DFT results

Ge4Hf4Ni [C2/m], vanadium-for-hafnium substitution (14-fold site), 1 in 12 by SG4 (remark: doubtful: it includes the strain energy of another functional's geometry) → energy of substitution 1.5 eV
FeSn2 [Fmmm], lead-for-iron substitution, 1 in 12 by r2SCAN+rVV10 (remark: doubtful: it includes the strain energy of another functional's geometry) → energy of substitution 2.4 eV
CoNi2PdTe6 [R3], manganese-for-nickel substitution (next to 1 Pd and 6 Te), 1 in 6 by PBEsol → energy of substitution 0.4 eV
RuTe2Zr6 [P31m], bromine-for-tellurium substitution, 1 in 6 by PET-OMat-S (machine-learned potential) → energy of substitution 1.3 eV
AlCu4Ga3Sc2 [P-4m2], zinc-for-copper substitution (site 1 of 3), 1 in 16 by MACE-MPA-0 (machine-learned potential) → energy of substitution -0.1 eV
Al4Co3Cu [P4/mmm], gallium-for-aluminum substitution (13-fold site), 1 in 16 by MACE-MPA-0 (machine-learned potential) → energy of substitution 0.6 eV
SrAgVO4 [P21/m], Zn substituting for Ag, 1 in 4 by r²SCAN (remark: doubtful: it relaxed to a cell whose proportions differ from the given one's by over 8%) → energy of substitution -0.4 eV
CaGe4Rh4Y [P4/mmm], zirconium-for-yttrium substitution, 1 in 4 by PBEsol → energy of substitution 1.1 eV
B2Ta3 [P4/mbm], iridium-for-tantalum substitution (6-fold site), 1 in 18 by SevenNet-l3i5 (machine-learned potential) → energy of substitution 1.4 eV
AgAl6NiRu2 [C2], mercury-for-aluminum substitution (site 4 of 6), 1 in 18 by vdW-DF (remark: doubtful: it includes the strain energy of another functional's geometry) → energy of substitution 1.4 eV
CuMo [P4/mmm], tungsten-for-molybdenum substitution, 1 in 16 by mBEEF (remark: doubtful: it includes the strain energy of another functional's geometry) → energy of substitution 0.2 eV
In5Ti2 [P4/mbm], tantalum-for-titanium substitution, 1 in 8 by r²SCAN → energy of substitution 0.7 eV
AgO3Pd [Cmmm], carbon-for-oxygen substitution (3-fold site), 1 in 18 by HSE06 → energy of substitution 3.4 eV
La4Ni3O8 [Fmmm], phosphorus-for-oxygen substitution (site 1 of 3), 1 in 16 by r²SCAN → energy of substitution 4.4 eV
InRhSrZn [R3m], gold-for-rhodium substitution, 1 in 8 by r²SCAN → energy of substitution -0.3 eV
As7Ga6In [Cm], phosphorus-for-arsenic substitution (site 5 of 7), 1 in 21 by LDA (remark: doubtful: it includes the strain energy of another functional's geometry) → energy of substitution -0.1 eV
As2Pd7Te2Zn [C2/m], indium-for-palladium substitution (6-fold site), 1 in 28 by PBEsol → energy of substitution 0.6 eV
Ba2Cd [I4/mmm], Sn substituting for Cd, 1 in 9 by HSE06 → energy of substitution -1.0 eV
Fe3Ge [Fm-3m], cobalt-for-iron substitution (next to 4 Fe and 4 Ge), 1 in 24 by PET-OMat-S (machine-learned potential) → energy of substitution -0.3 eV
AlInP2 [Cm], selenium-for-phosphorus substitution (site 1 of 6), 1 in 18 by HSE06 (remark: doubtful) → energy of substitution 0.7 eV
hcp Ag, iron at a substitutional site, 1 in 36 by r2SCAN+rVV10 (remark: doubtful) → energy of substitution 1.3 eV
TaNbCu3Al3 [P4mm], Li substituting for Cu (next to 2 Al, 6 Cu, 2 Nb and 2 Ta), 1 in 12 by LDA (remark: doubtful: it includes the strain energy of another functional's geometry) → energy of substitution 0.6 eV
Ir2Ti [C2/m], silver-for-iridium substitution (next to 7 Ir and 5 Ti), 1 in 24 by r2SCAN+rVV10 (remark: doubtful: it includes the strain energy of another functional's geometry) → energy of substitution 1.8 eV
wurtzite SZn [P63mc], sodium-for-zinc substitution, 1 in 18 by vdW-DF2 → energy of substitution 0.8 eV
As2In7Sb5 [P1], tin-for-indium substitution (site 1 of 7), 1 in 14 by PET-OMat-S (machine-learned potential) → energy of substitution 0.3 eV
La4Si5Zn3 [P-6m2], copper-for-zinc substitution (site 1 of 2), 1 in 9 by r²SCAN → energy of substitution 0.2 eV
Hf2Se8TaTi [C2/m], antimony-for-selenium substitution (next to 1 Hf and 2 Ta), 1 in 24 by LDA (remark: doubtful: it includes the strain energy of another functional's geometry) → energy of substitution 1.8 eV
La3CuAl3Si2 [P31m], Sb substituting for Si, 1 in 6 by r²SCAN → energy of substitution -0.6 eV
CaGa3Rh [I4mm], silicon-for-gallium substitution (8-fold site), 1 in 15 by r2SCAN+SOC (remark: doubtful: it includes the strain energy of another functional's geometry) → energy of substitution 0.0 eV
MgGaAlO4 [Cm], Zn substituting for Al (6-fold site), 1 in 8 by HSE06 → energy of substitution 6.5 eV
beta-BiKP2Se6, tin-for-bismuth substitution, 1 in 4 by SevenNet-l3i5 (machine-learned potential) → energy of substitution 0.0 eV
ClF3K2Pd [Amm2], silver-for-palladium substitution, 1 in 4 by PET-OMat-S+D3(BJ) (machine-learned potential) → energy of substitution 0.5 eV